Crystal, Case, Functional, Remark, "Arrhenius activation energy at 250 °C, relative to the adsorbed state [eV]", "log10 k_fwd (k_fwd in s⁻¹, adsorbed reactant) at 250 °C", Common logarithm of the rate coefficient for the reverse process (per second) at 250 °C, log10 of the probability of reaction per gas-surface collision at 250 °C
a-SiO₂ (4.1 OH/nm²), "reaction O-H* + HfCl4 → O-HfCl3* + HCl at a full inhibitor layer of trimethoxy(phenyl)silane (bound by SiPh(OMe)3 + H* → SiC8H11O2* + CH4O; 2.1 per nm²), in-plane cell area 1.45 nm², pressure of the gas 10 Pa", transition-state theory on rev-vdW-DF2//r²SCAN+rVV10, not checked against measurements; one patch of a glass that a learned potential made; the slab has a lower form; with estimated vibrations, 0.61, 7.3, 10.5, -1.3